HSE06 predicts that scheelite-type BaMoO4 (I41/a) has an electronic permittivity of 3.21.
r2SCAN predicts that scheelite-type calcium molybdenum oxide has an electronic permittivity of 3.75.
RPBE gives orthorhombic copper metagermanate (remark: it relaxed far from the starting structure) an electronic permittivity of 4.23. As measured, CuGeO3 (Pmma) has an electronic permittivity of 3 (along y).
r2SCAN0 predicts that cubic dimagnesium silicide has an electronic permittivity of 11.5. Measurements on Mg2Si (Fm-3m) find an electronic permittivity of 13.3.